Calculated properties

Crystal  System  Theory  Remark  Deformation energy vs. the unstressed lattice [meV per formula unit]  avg. in-plane stress (tensile +, compressive −) [GPa]
TiO2 in the anatase structure  (100) thin film, -1% in-plane biaxial strain, Imma symmetry  PBEsol  not checked against measurements  6.5  -3.1